Simulation summary

r²SCAN+rVV10 run on non-crystalline SiO2 with 4.1 surface OH groups per square nanometer, reaction O-[C5H15N2Si]* + HfCl4 → O-HfCl3* + [C5H15N2Si]Cl at a full inhibitor layer of tris(dimethylamino)(methyl)silane (bound by SiMe(NMe2)3 + H* → SiC5H15N2* + C2H7N; 1.4 per nm²), less one molecule per cell,, 1.45 nm² supercell (remark: one patch of a glass that a learned potential made; the slab has a lower form) finished: QTAIM charge of the reacting O atom at the transition state = -1.61 e, QTAIM charge of the reacting Si atom at the transition state = 3.06 e, QTAIM charge of the reacting Hf atom at the transition state = 2.50 e, QTAIM charge of the reacting Cl atom at the transition state = -0.71 e
r²SCAN+rVV10 run on non-crystalline Al2O3 with 7.2 surface OH groups per square nanometer, reaction O-[C3H9Si]* + MoO2Cl2 → O-MoO2Cl* + [C3H9Si]Cl at a full inhibitor layer of chlorotrimethylsilane (bound by SiMe3Cl + H* → SiC3H9* + HCl; 2.7 per nm²), less one molecule per cell,, 1.11 nm² supercell (remark: one patch of a glass that a learned potential made; the slab has a lower form) finished: QTAIM charge of the reacting O atom at the transition state = -1.40 e, QTAIM charge of the reacting Si atom at the transition state = 2.91 e, QTAIM charge of the reacting Mo atom at the transition state = 2.60 e, QTAIM charge of the reacting Cl atom at the transition state = -0.65 e
r²SCAN+rVV10 run on non-crystalline HfO2 with 6.7 surface OH groups per square nanometer, reaction HfCp2Me2 → Hf(C5H5)2Me* + Me* (HfCp2Me2 = bis(cyclopentadienyl)dimethylhafnium), 1.19 nm² supercell (remark: one patch of a glass that a learned potential made) finished: QTAIM charge of the reacting O atom at the transition state = -1.30 e, QTAIM charge of the reacting C atom at the transition state = -0.56 e